compound & symmetry & system & theory & result \\
\hline
ZnSrOSe & P6₃mc & - & r²SCAN & rms vibrational amplitude of strontium along a single axis at T = 0 K 0.043 Å; rms vibrational amplitude of zinc along a single axis at T = 0 K 0.047 Å; rms vibrational amplitude of oxygen along a single axis at T = 0 K 0.059 Å; rms vibrational amplitude of selenium along a single axis at T = 0 K 0.043 Å \\
In₂La₂BaO₇ & P4₂/mnm & at 300 K & r²SCAN & third-order force as a percentage of the second-order force for classical thermal displacements 17; 4ph percentage of the scattering rate of heat-carrying modes 8; percentage contribution of tunneling to thermal conductivity 29 \\
Ba4MgGe2N6 & Fddd & - & r²SCAN & frequency of the strongest IR mode 386 cm^-1; IR intensity of the most intense mode 2689 km/mol; total infrared intensity 13038 km/mol; highest polar LO phonon frequency 754 cm^-1 \\
AgCu₇ & P4/mmm & - & r²SCAN & high-energy cut-off of the phonon spectrum 31 meV \\